Relaxed structures from a DFT study of Ni on In's site at the P core of the 30° Shockley partial in InP (F-43m)

They can include metastable forms and reference structures, such as a clean host or a free molecule. Learned potentials proposed many of the starting structures, and made any amorphous part.

The defect in the dipole's cell (In287NiP288, charge +1, net moment 2 μB), relaxed in r2SCAN:
576
Lattice="22.3452 -20.4671 0.9988 21.172 20.4671 -0.9253 0 0 16.707" pbc="T T T"
P 13.007 9.779 -0.402
In 15.435 10.623 -0.277
In 29.942 10.757 -0.322
P 15.467 13.192 -0.258
In 17.956 3.821 -0.15
P 17.892 6.377 -0.224
P 25.157 6.391 -0.185
In 20.309 7.222 -0.186
In 27.558 7.266 -0.242
P 20.285 9.779 -0.205
P 27.55 9.818 -0.245
In 22.7 10.627 -0.197
P 22.704 13.183 -0.162
In 17.895 14.037 -0.178
In 25.117 14.029 -0.193
P 22.815 2.972 -0.099
In 25.213 3.837 -0.121
P 17.963 16.601 -0.091
P 25.134 16.585 -0.113
In 20.394 17.466 -0.064
In 15.835 0.406 0.036
In 22.941 0.419 0.036
P 13.507 -0.544 0.136
In 13.451 -3.127 0.285
In 27.992 -2.992 0.252
P 30.526 -7.24 0.398
Ni 11.133 -6.597 0.394
P 32.969 -3.756 0.388
In 32.945 -6.349 0.493
P 11.207 -4.332 0.492
P 8.938 -7.175 0.687
In 6.361 -3.025 0.745
In 35.414 -2.967 0.831
P 6.398 -0.458 0.874
In 4.069 0.461 0.991
P 42.942 -0.439 1.085
In 40.552 0.432 1.14
P 35.645 -0.413 1.232
P 4.411 2.997 1.24
In 6.872 3.808 1.305
P 6.925 6.37 1.42
In 35.957 3.937 1.5
P 35.971 6.472 1.545
P 9.99 -0.713 1.631
In 9.361 7.188 1.618
P 11.89 2.895 1.717
P 33.546 3.161 1.72
In 31.142 7.32 1.706
P 31.133 9.85 1.734
In 11.795 10.652 1.668
In 14.297 3.807 1.845
P 14.243 6.369 1.765
P 28.764 6.404 1.839
P 16.653 9.782 1.822
In 26.315 10.635 1.843
In 28.803 3.856 1.904
P 21.525 6.375 1.91
In 16.666 7.22 1.853
In 23.934 7.227 1.902
P 23.907 9.78 1.888
In 19.075 10.628 1.881
P 19.094 13.19 1.914
P 26.309 13.184 1.884
In 21.514 14.041 1.934
P 19.182 2.971 1.959
P 26.423 2.972 1.972
In 21.591 3.821 1.978
P 21.567 16.601 2.022
In 23.984 17.462 1.998
P 31.31 -0.451 2.08
P 24.179 -0.444 2.124
In 12.241 0.374 2.133
In 19.341 0.421 2.139
In 26.568 0.422 2.097
In 33.545 0.683 2.141
In 21.943 -16.616 2.237
P 16.944 -0.434 2.186
P 19.528 -17.479 2.278
P 22.005 -14.059 2.326
In 24.425 -13.213 2.336
P 19.577 -7.232 2.35
In 21.987 -6.392 2.338
P 21.927 -3.837 2.265
In 17.076 -2.991 2.289
In 24.337 -2.996 2.278
In 17.209 -13.166 2.384
P 24.445 -10.653 2.368
P 17.199 -10.622 2.414
In 19.607 -9.784 2.367
In 26.866 -9.815 2.418
P 26.856 -7.252 2.389
P 12.187 -7.155 2.354
In 14.632 -6.417 2.391
P 14.69 -3.856 2.393
P 29.237 -3.841 2.371
In 9.992 -3.211 2.42
In 31.659 -2.988 2.427
In 12.345 -9.694 2.521
In 29.277 -6.409 2.467
P 31.727 -10.699 2.565
P 34.164 -7.232 2.606
In 7.55 -6.456 2.695
In 36.599 -6.417 2.821
P 7.562 -3.901 2.785
In 7.851 0.387 2.8
P 36.659 -3.848 2.903
In 39.11 -3.015 3.004
P 2.967 -0.443 3.094
In 0.581 0.434 3.147
P 39.359 -0.46 3.218
In 36.999 0.424 3.294
P 8.143 2.9 3.376
P 37.111 2.989 3.55
In 34.764 7.33 3.638
In 10.596 3.705 3.744
P 10.586 6.295 3.728
In 32.342 4.02 3.814
P 32.346 6.533 3.798
In 13.002 7.198 3.836
P 13.007 9.777 3.776
In 29.926 10.673 3.833
In 27.55 7.251 3.93
P 27.524 9.798 3.927
In 15.432 10.627 3.902
P 15.458 13.196 3.923
P 15.526 2.963 3.972
P 30.018 2.99 3.985
In 17.949 3.813 4.031
P 17.888 6.372 3.954
P 25.152 6.38 3.989
In 20.306 7.222 3.991
P 20.288 9.78 3.971
In 22.703 10.634 3.978
P 22.718 13.193 4.015
In 17.887 14.035 4.005
In 25.133 14.051 3.983
P 22.815 2.968 4.075
In 25.21 3.828 4.054
P 17.944 16.598 4.099
P 25.192 16.612 4.061
In 20.372 17.459 4.119
P 27.736 -0.457 4.222
P 20.585 -0.44 4.214
In 15.655 0.415 4.237
In 22.977 0.417 4.206
In 30.095 0.43 4.163
P 23.13 -17.476 4.324
In 25.556 -16.618 4.334
In 20.708 -2.994 4.346
In 18.342 -16.605 4.379
P 25.628 -14.061 4.429
In 20.804 -13.199 4.42
P 23.204 -7.243 4.433
In 18.334 -6.393 4.424
P 18.307 -3.839 4.371
P 25.564 -3.85 4.386
In 27.979 -3.005 4.433
P 13.221 -0.447 4.367
P 18.391 -14.051 4.46
In 28.057 -13.225 4.498
P 28.09 -10.659 4.517
P 20.812 -10.643 4.454
In 15.985 -9.776 4.508
In 23.227 -9.8 4.453
P 15.922 -7.232 4.465
In 25.623 -6.409 4.465
In 13.463 -3.003 4.461
P 13.573 -10.599 4.576
In 30.517 -9.816 4.633
P 30.528 -7.237 4.575
In 11.127 -6.384 4.567
P 32.983 -3.758 4.565
In 32.949 -6.352 4.67
P 11.052 -3.788 4.676
P 8.731 -7.252 4.802
In 6.444 -3.01 4.904
In 35.442 -3.002 4.993
P 6.735 -0.447 4.996
In 4.294 0.42 5.129
P 42.876 -0.446 5.28
In 40.497 0.437 5.348
In 33.547 0.677 5.326
P 35.784 -0.461 5.385
P 4.447 2.976 5.405
In 6.891 3.798 5.457
In 35.968 3.943 5.647
P 6.935 6.365 5.582
P 35.967 6.481 5.715
In 9.366 7.19 5.786
In 11.796 10.656 5.845
P 11.843 2.878 5.926
P 33.567 3.139 5.859
P 14.232 6.353 5.948
In 31.136 7.314 5.91
P 31.129 9.847 5.918
In 14.274 3.786 6.035
P 28.757 6.402 6.016
In 16.658 7.211 6.029
P 16.651 9.775 5.997
In 26.311 10.627 6.022
P 19.19 2.973 6.132
In 28.797 3.854 6.059
P 21.527 6.376 6.085
In 23.935 7.225 6.076
P 23.903 9.778 6.065
In 19.074 10.623 6.057
P 19.098 13.185 6.089
P 26.302 13.178 6.067
In 21.517 14.04 6.109
P 31.437 -0.406 6.23
P 26.417 2.969 6.15
In 21.598 3.822 6.153
P 21.575 16.601 6.188
In 23.99 17.473 6.157
P 16.969 -0.439 6.283
P 24.163 -0.447 6.32
In 19.36 0.422 6.274
In 26.549 0.418 6.304
In 21.932 -16.611 6.418
P 21.922 -3.839 6.449
P 19.515 -17.475 6.46
P 22 -14.055 6.504
In 24.418 -13.202 6.514
P 24.444 -10.644 6.544
In 19.604 -9.782 6.544
P 19.56 -7.23 6.519
In 21.976 -6.395 6.512
P 14.705 -3.858 6.526
P 29.253 -3.828 6.545
In 17.093 -2.992 6.45
In 24.332 -3 6.459
In 17.209 -13.167 6.558
P 17.193 -10.62 6.592
In 26.868 -9.809 6.597
P 26.863 -7.244 6.564
In 14.743 -6.413 6.579
In 29.285 -6.398 6.643
In 31.674 -2.952 6.592
In 12.103 0.39 6.56
P 31.729 -10.698 6.738
In 12.374 -9.801 6.687
P 12.341 -7.262 6.656
P 34.163 -7.23 6.786
In 7.537 -6.455 6.911
In 9.934 -3.117 6.901
In 36.597 -6.411 7.007
P 7.53 -3.909 7.001
P 36.645 -3.839 7.102
In 39.091 -2.997 7.191
P 3.001 -0.43 7.186
In 7.685 0.434 7.229
In 0.609 0.435 7.268
P 39.278 -0.435 7.425
In 36.903 0.492 7.529
P 8.093 2.956 7.579
P 9.934 -0.641 7.739
P 37.091 3.035 7.735
In 34.764 7.312 7.829
In 10.564 3.732 7.943
P 10.577 6.314 7.908
In 32.348 3.924 7.972
P 32.36 6.465 7.971
In 12.998 7.205 8.014
P 13.008 9.782 7.952
In 29.913 10.651 8.021
P 15.557 2.972 8.146
P 17.896 6.387 8.13
In 27.542 7.235 8.111
P 20.287 9.783 8.15
P 27.515 9.784 8.106
In 15.436 10.626 8.077
P 15.469 13.194 8.097
P 29.998 3.007 8.157
In 17.968 3.833 8.203
In 25.208 3.826 8.233
P 25.142 6.377 8.168
In 20.314 7.227 8.168
In 22.702 10.629 8.158
P 22.707 13.185 8.195
In 17.898 14.039 8.179
In 25.118 14.034 8.167
P 25.133 16.589 8.241
In 30.183 0.472 8.289
P 22.81 2.966 8.255
P 17.963 16.602 8.263
In 20.394 17.467 8.291
P 20.539 -0.433 8.399
P 27.806 -0.442 8.384
In 15.859 0.436 8.39
In 22.939 0.414 8.39
P 23.14 -17.476 8.49
In 25.567 -16.619 8.492
In 20.697 -2.986 8.525
P 13.523 -0.485 8.492
In 18.339 -16.6 8.562
P 25.632 -14.062 8.594
P 18.388 -14.046 8.637
In 20.802 -13.196 8.598
P 20.813 -10.64 8.628
In 23.228 -9.798 8.63
P 23.207 -7.24 8.604
In 18.355 -6.387 8.616
In 25.626 -6.403 8.639
P 18.293 -3.831 8.555
P 25.575 -3.843 8.561
In 13.55 -3.042 8.642
In 27.99 -2.994 8.604
In 28.064 -13.235 8.665
P 28.091 -10.666 8.691
In 15.983 -9.781 8.691
P 15.947 -7.23 8.678
P 32.969 -3.754 8.742
P 13.57 -10.61 8.788
In 30.517 -9.82 8.808
P 30.526 -7.24 8.752
In 11.182 -6.567 8.823
In 32.945 -6.348 8.847
P 11.227 -4.053 8.844
P 8.742 -7.28 8.987
In 6.355 -3.014 9.095
In 35.413 -2.965 9.184
P 6.394 -0.449 9.226
In 4.063 0.462 9.345
P 42.942 -0.438 9.439
In 40.552 0.433 9.493
P 35.644 -0.409 9.585
P 4.409 2.998 9.594
In 6.864 3.822 9.658
P 6.923 6.38 9.774
In 35.956 3.941 9.857
P 35.967 6.478 9.909
P 9.978 -0.65 9.984
In 9.362 7.191 9.973
In 11.795 10.654 10.022
P 11.894 2.914 10.073
P 33.545 3.164 10.077
P 14.246 6.378 10.12
In 31.143 7.309 10.066
P 31.135 9.844 10.095
In 14.303 3.818 10.201
P 28.762 6.401 10.194
In 16.67 7.225 10.208
P 16.656 9.787 10.177
P 23.91 9.783 10.244
In 19.078 10.632 10.236
In 26.319 10.634 10.206
P 26.321 13.186 10.241
P 19.186 2.975 10.313
P 26.422 2.97 10.326
In 21.595 3.823 10.333
In 28.804 3.852 10.26
P 21.527 6.378 10.264
In 23.936 7.229 10.258
P 19.1 13.193 10.271
In 21.522 14.042 10.296
P 31.31 -0.45 10.435
P 21.568 16.602 10.377
In 23.985 17.464 10.356
P 16.951 -0.429 10.54
P 24.179 -0.444 10.478
In 12.245 0.399 10.497
In 19.348 0.425 10.495
In 26.569 0.42 10.452
In 33.545 0.686 10.497
P 19.527 -17.478 10.631
In 21.942 -16.615 10.59
P 21.928 -3.837 10.619
In 24.337 -2.996 10.632
P 22.004 -14.058 10.678
In 17.209 -13.17 10.739
In 24.424 -13.212 10.689
P 24.443 -10.652 10.72
In 19.609 -9.784 10.72
P 26.854 -7.252 10.74
P 19.581 -7.231 10.7
In 21.991 -6.392 10.688
P 29.236 -3.841 10.724
In 17.099 -2.984 10.651
P 17.2 -10.625 10.768
In 26.866 -9.816 10.771
In 14.749 -6.405 10.788
In 29.275 -6.409 10.82
P 14.709 -3.848 10.758
In 9.973 -3.118 10.84
In 31.658 -2.987 10.78
P 31.727 -10.696 10.919
In 12.38 -9.797 10.919
P 12.353 -7.256 10.966
P 34.164 -7.231 10.96
In 7.558 -6.44 11.101
P 7.565 -3.889 11.133
In 36.599 -6.416 11.175
In 7.831 0.415 11.156
P 36.659 -3.846 11.256
In 39.109 -3.014 11.358
P 2.967 -0.441 11.451
In 0.581 0.435 11.501
P 39.359 -0.459 11.571
In 36.999 0.425 11.647
P 8.138 2.919 11.73
P 37.111 2.989 11.904
In 34.771 7.323 12.021
In 10.597 3.709 12.104
P 10.586 6.298 12.084
P 13.007 9.778 12.13
In 32.342 4.025 12.172
P 32.347 6.539 12.162
In 13.002 7.2 12.192
In 29.938 10.676 12.206
P 15.528 2.965 12.326
P 30.019 2.993 12.342
P 17.89 6.374 12.308
P 25.156 6.384 12.345
In 20.309 7.224 12.347
In 27.555 7.255 12.287
P 20.292 9.783 12.326
P 27.534 9.803 12.285
In 15.432 10.628 12.256
In 22.708 10.637 12.336
P 15.458 13.197 12.276
P 22.818 2.971 12.43
In 17.951 3.815 12.385
In 25.213 3.832 12.409
P 22.737 13.196 12.374
In 17.887 14.036 12.359
In 25.159 14.05 12.355
P 25.198 16.612 12.415
In 30.096 0.433 12.518
P 17.945 16.598 12.452
In 20.372 17.46 12.473
P 27.737 -0.455 12.577
P 20.59 -0.436 12.57
In 15.658 0.417 12.592
In 22.981 0.421 12.561
P 23.129 -17.475 12.677
In 18.343 -16.605 12.733
In 25.555 -16.617 12.689
P 18.318 -3.837 12.734
P 25.565 -3.849 12.74
In 20.716 -2.989 12.703
P 13.223 -0.445 12.72
P 18.391 -14.05 12.815
P 25.627 -14.06 12.782
In 20.804 -13.198 12.773
P 20.812 -10.641 12.808
In 23.227 -9.799 12.806
P 23.206 -7.241 12.787
In 18.375 -6.39 12.795
In 25.624 -6.408 12.819
In 13.476 -3 12.834
In 27.98 -3.004 12.787
In 28.056 -13.223 12.856
P 28.089 -10.657 12.872
In 15.997 -9.783 12.869
P 15.978 -7.239 12.857
P 30.527 -7.237 12.928
P 32.982 -3.757 12.918
P 13.588 -10.609 12.994
In 30.516 -9.815 12.987
In 32.948 -6.351 13.023
P 11.063 -3.781 13.047
In 11.162 -6.374 13.093
P 8.758 -7.246 13.182
In 6.45 -3.012 13.269
In 35.442 -3.002 13.347
P 6.737 -0.449 13.349
In 4.296 0.419 13.487
P 42.877 -0.445 13.634
P 35.784 -0.461 13.738
In 40.498 0.437 13.702
In 33.547 0.677 13.681
P 4.446 2.976 13.76
In 6.892 3.796 13.82
P 6.934 6.363 13.939
In 35.972 3.936 14.006
P 35.976 6.47 14.085
In 9.365 7.19 14.142
P 33.568 3.139 14.214
In 11.795 10.655 14.199
P 11.841 2.863 14.281
P 14.23 6.347 14.302
In 31.143 7.344 14.273
P 31.144 9.876 14.291
In 14.269 3.778 14.39
In 28.8 3.866 14.415
P 21.53 6.379 14.439
P 28.766 6.415 14.372
In 16.655 7.208 14.383
In 23.94 7.23 14.432
P 16.65 9.773 14.35
P 23.912 9.783 14.42
In 19.073 10.622 14.41
In 26.321 10.635 14.385
P 19.098 13.184 14.441
P 26.347 13.183 14.434
P 19.191 2.975 14.486
P 26.422 2.976 14.505
In 21.598 3.824 14.508
In 21.518 14.04 14.46
P 21.576 16.6 14.541
In 23.993 17.471 14.512
P 16.97 -0.439 14.636
P 31.437 -0.405 14.584
In 19.36 0.424 14.629
P 24.166 -0.443 14.675
In 26.552 0.425 14.659
P 19.516 -17.475 14.813
In 21.933 -16.611 14.772
P 21.927 -3.837 14.806
In 17.089 -2.993 14.81
In 24.336 -2.996 14.814
P 22.001 -14.055 14.857
In 17.213 -13.166 14.917
In 24.418 -13.201 14.868
P 24.444 -10.643 14.898
In 19.609 -9.783 14.902
P 19.579 -7.23 14.891
P 26.862 -7.244 14.919
In 14.727 -6.421 14.936
In 21.989 -6.393 14.873
P 14.708 -3.862 14.89
P 29.254 -3.827 14.899
In 31.674 -2.952 14.946
In 12.099 0.37 14.922
P 17.201 -10.622 14.955
In 26.868 -9.808 14.952
In 29.285 -6.398 14.997
P 31.728 -10.698 15.092
In 12.372 -9.702 15.08
P 34.162 -7.23 15.139
P 12.324 -7.164 15.219
In 7.607 -6.467 15.346
In 9.963 -3.195 15.319
In 36.595 -6.411 15.36
P 7.533 -3.916 15.357
P 36.645 -3.84 15.455
In 39.092 -2.999 15.544
P 3.002 -0.431 15.541
In 0.611 0.435 15.622
In 7.703 0.405 15.585
P 39.28 -0.438 15.778
In 36.905 0.485 15.884
P 8.099 2.935 15.933
P 9.944 -0.697 16.095
P 37.096 3.027 16.091
In 34.762 7.329 16.185
In 10.565 3.725 16.296
In 32.349 3.929 16.324
P 10.576 6.308 16.261
P 32.362 6.47 16.325
In 12.997 7.201 16.367
P 15.546 2.95 16.499
P 30 3.01 16.51
In 30.183 0.475 16.643
P 27.807 -0.44 16.738
P 23.14 -17.477 16.844
In 25.568 -16.62 16.847
P 20.541 -0.431 16.753
In 18.341 -16.601 16.917
P 25.632 -14.062 16.948
P 18.294 -3.83 16.911
P 25.577 -3.841 16.915
In 20.696 -2.984 16.88
P 18.393 -14.048 16.994
In 20.805 -13.197 16.954
In 28.064 -13.237 17.022
P 28.091 -10.668 17.046
P 20.817 -10.642 16.985
In 15.977 -9.769 17.047
In 23.231 -9.797 16.986
P 15.944 -7.223 17.038
P 23.213 -7.24 16.965
In 18.347 -6.387 16.975
In 25.63 -6.402 16.996
P 13.568 -10.599 17.148
In 30.516 -9.82 17.162
